Simulation summary

PbGeSn2Se3Te (No. 38) by rMGGAC => hole effective mass (harmonic mean over directions) 0.180 m_e
aluminum orthoarsenate (No. 4) by r2SCAN (remark: doubtful) => hole effective mass (harmonic mean over directions) 3.510 m_e
Cd3HgS2Se2 (No. 160) by r2SCAN => hole effective mass (harmonic mean over directions) 0.205 m_e
copper tin chloride (Cu2SnCl6) (No. 146), sheet, 1L by rVV10 => hole effective mass (harmonic mean over directions) 1.647 m_e
MgCd2STe2 (No. 156) by r2SCAN => hole effective mass (harmonic mean over directions) 0.318 m_e
Ba2Pd2SeS3 (No. 6) by r2SCAN (remark: doubtful) => hole effective mass (harmonic mean over directions) 1.288 m_e
Mg4Pb4Te3SSe4 (P1) by r2SCAN => hole effective mass (harmonic mean over directions) 0.457 m_e, mixing enthalpy with respect to C2/m MgPbSSe and C2/m MgPbTeSe 7.196 meV per atom
rubidium thallium fluoride (RbTl2F7) (No. 65) by N12 (remark: doubtful) => hole effective mass (harmonic mean over directions) 3.976 m_e
Y2CI2 (R-3m) by r²SCAN+D3(BJ) => hole effective mass (harmonic mean over directions) 0.479 m_e
AlAsSiS (No. 156) by rVV10 => hole effective mass (harmonic mean over directions) 0.418 m_e, arithmetic mean of the Voigt and Reuss shear moduli 20.02 GPa, aggregate Young's modulus Y (VRH) 50.46 GPa, C11 120.1 GPa, C12 27.99 GPa
Ir2BiAsS2 (No. 4) by PBEsol => hole effective mass (harmonic mean over directions) 0.430 m_e, arithmetic mean of the Voigt and Reuss shear moduli 92.13 GPa, aggregate Young's modulus Y (VRH) 232.3 GPa, highest zone-center phonon frequency of the computed cell 384.3 1/cm, mixing enthalpy with respect to P213 IrBiS and P213 IrAsS 64.06 meV per atom, νH 0.261
Tl2MnBr4Cl2 (No. 139) by PBEsol (remark: doubtful) => hole effective mass (harmonic mean over directions) 0.938 m_e
Ba3CaTeSe3 (No. 38) by r2SCAN => hole effective mass (harmonic mean over directions) 0.485 m_e, mixing enthalpy with respect to Cmmm Ba3CaSe4 and Cmmm Ba3CaTe4 8.596 meV per atom
CdPbHg2Zn2S6 (No. 1) by PBEsol => hole effective mass (harmonic mean over directions) 0.510 m_e, mixing enthalpy with respect to C2 CdHgZnS3 and C2 PbHgZnS3 7.133 meV per atom
potassium thallium selenide (KTlSe3) (No. 36) by r2SCAN => hole effective mass (harmonic mean over directions) 0.929 m_e
In2Ga2S3Se, sheet by PBEsol+D3 (remark: doubtful) => hole effective mass (harmonic mean over directions) 3.394 m_e
barium strontium titanium oxide (Ba5SrTiO8) (No. 71) by PBEsol (remark: doubtful) => hole effective mass (harmonic mean over directions) 0.995 m_e
intermetallic Hf2Pt2AlBi (No. 122) by PBEsol => hole effective mass (harmonic mean over directions) 0.530 m_e
Be2GeSiAs2P2 (No. 1) by PBEsol => hole effective mass (harmonic mean over directions) 0.262 m_e, arithmetic mean of the Voigt and Reuss shear moduli 60.86 GPa, aggregate Young's modulus Y (VRH) 147.8 GPa, highest zone-center phonon frequency of the computed cell 603.3 1/cm, mixing enthalpy with respect to I-4 Be2GeSiP4 and I-4 Be2GeSiAs4 2.970 meV per atom, νH 0.214
NiC4N2H8O4 (C2/m), sheet, 2 layers by optPBE-vdW => hole effective mass (harmonic mean over directions) 1.100 m_e, highest spin moment of any atom 1.557 μ_B
Ba4Zn2PNAs2 (No. 6) by PBEsol+D3(BJ) => hole effective mass (harmonic mean over directions) 0.243 m_e
Al2InGaSe2S2 (No. 8) by SCAN+rVV10 => hole effective mass (harmonic mean over directions) 0.411 m_e
trizinc divanadate (No. 166) by r²SCAN+D3(BJ)-ATM => hole effective mass (harmonic mean over directions) 1.363 m_e, highest zone-center phonon frequency of the computed cell 861.2 1/cm
magnesium silver gallium selenide (Mg2AgGaSe4) (No. 121) by r2SCAN (remark: doubtful) => hole effective mass (harmonic mean over directions) 0.591 m_e
cesium gold bromide (Cs3Au2Br) (No. 123) by PBEsol => hole effective mass (harmonic mean over directions) 0.323 m_e, arithmetic mean of the Voigt and Reuss shear moduli 8.90 GPa, aggregate Young's modulus Y (VRH) 22.31 GPa, C11 25.48 GPa, C12 9.89 GPa
BaAlInPo4 (No. 23) by LDA (remark: doubtful: the gap is so narrow that the bands may be inverted) => hole effective mass (harmonic mean over directions) 0.164 m_e
potassium indium chloride (K4InCl5) (No. 87) by PBEsol => hole effective mass (harmonic mean over directions) 0.820 m_e
germanium(II) selenide (No. 166), sheet, 4-layer-thick film by LDA (VWN) => hole effective mass (harmonic mean over directions) 0.348 m_e
HfS3 (P21/m) by HSE06+D3(BJ) => hole effective mass (harmonic mean over directions) 0.629 m_e
AlGaP2Te4Se4 (No. 1) by HSE06 (remark: doubtful) => hole effective mass (harmonic mean over directions) 0.505 m_e
In2Al2BAs5 (No. 8) by PBEsol => hole effective mass (harmonic mean over directions) 0.101 m_e
mercury strontium zinc oxide (Hg4SrZn3O8) (No. 166) by PBEsol => hole effective mass (harmonic mean over directions) 1.231 m_e, arithmetic mean of the Voigt and Reuss shear moduli 19.14 GPa, aggregate Young's modulus Y (VRH) 53.86 GPa, C11 118.0 GPa, C12 55.75 GPa, C13 73.12 GPa